First-principles data

According to optPBE-vdW, Nb_Zr in ZrNi2Si2 (I4/mmm, #139) (1 of 5 replaced) has an electronic density of states near the Fermi level (within about 0.4 eV) of 0.610 states/eV per atom.
At the MVS level, Mo_Ti in beta-Ti3Au (Pm-3n, #223) (1 of 24 replaced) shows an electronic density of states near the Fermi level (within about 0.4 eV) of 0.962 states/eV per atom.
At the GAM level, MgMnAu2 (P4/mmm) shows an electronic density of states near the Fermi level (within about 0.4 eV) of 0.391 states/eV per atom, a spin polarisation in the vicinity of the Fermi level of -30.14 % and a maximum local spin moment of 4.090 μB.
According to HSE06+D3(BJ), Sc substituting for Nb in 2H-NbS2 (P63/mmc) (25% Sc) has an electronic density of states near the Fermi level (within about 0.4 eV) of 0.522 states/eV per atom.